- La6As2SbBi3 (C2/m): DFT (LDA) (remark: doubtful: it includes the strain energy of another functional's geometry) formation energy from the elements -1.2 eV atom⁻¹
- MgZn2Se3 (P-3m1): DFT (r2SCAN) formation energy from the elements -0.8 eV atom⁻¹
- Sr2Ca2As2S (I4/mmm): DFT (r2SCAN) formation energy from the elements -1.5 eV atom⁻¹
- Cs5HBr2F2 (C2/m): r2SCAN+D3(BJ)-ATM+SOC (remark: doubtful: it includes the strain energy of another functional's geometry) formation energy from the elements -2.0 eV atom⁻¹